Simulation summary

1. HfZr3STe7 (P3m1), neutral antisite Zr on the Te sublattice (site 4 of 7), 48-atom simulation cell: HSE06+D3(BJ) average DOS within approximately ±0.4 eV of the Fermi level 0.272 states/eV per atom
2. Mg2In3MnS8 (R-3m), Ag substituting for Mg, 1 in 4: r2SCAN average DOS within approximately ±0.4 eV of the Fermi level 0.139 states/eV per atom, spin polarisation near the Fermi level 75.59 %, total spin moment per cell 7 μ_B, maximum spin magnetic moment on a single atom 3.902 μ_B
3. La3Pd2CuAl3 (P-62m), (10-10) facet, slab thickness = 18.8 Å: HSE06 (remark: doubtful: it includes the strain energy of another functional's geometry) surface energy per unit area 1.1 J/m2
4. Ti3Te (Pm-3m), (111) facet, slab thickness = 11.8 Å: r2SCAN+SOC surface energy per unit area 1.3 J/m2
5. Zr6C5O (C2/m): PBEsol average DOS within approximately ±0.4 eV of the Fermi level 0.224 states/eV per atom, Voigt–Reuss–Hill shear modulus 173.3 GPa, Hill Young's modulus EH 416.8 GPa, Poisson's ratio νH in the Hill approximation 0.202, longitudinal wave velocity of the polycrystalline aggregate 8.235 km s⁻¹, polycrystalline transverse sound velocity 5.031 km s⁻¹
6. In2Al2AsSb3 (P1): HSE06 minimum distance between any two atoms 2.558 Å
7. BaPtAuBiSb (P21/m): SevenNet-l3i5 (machine-learned potential) (remark: without LO-TO splitting) top zone-centre optical mode 151 cm-1
8. Fe4Pd3Ni (I4/mmm): PBEsol average DOS within approximately ±0.4 eV of the Fermi level 0.744 states/eV per atom, spin polarisation near the Fermi level -51.19 %, maximum spin magnetic moment on a single atom 2.869 μ_B
9. Mg8YZn4 (C2/m), neutral Y vacancy, 52-atom simulation cell: LDA average DOS within approximately ±0.4 eV of the Fermi level 0.370 states/eV per atom
10. Ta2Mo2S7Te (P3m1), neutral antisite Ta on the Mo sublattice (site 2 of 2), vs. pure elements, 36 atoms/cell: rev-vdW-DF2 formation energy E_f -0.6 eV
11. NbOCl2Br (C2), neutral O vacancy, 30-atom cell: vdW-DF-cx total spin moment per cell 2 μ_B, maximum spin magnetic moment on a single atom 0.646 μ_B
12. HfZrTaSe6 (R3): PET-OMAD-S (machine-learned potential) (remark: doubtful: it includes the strain energy of another functional's geometry) E_f -1.1 eV per atom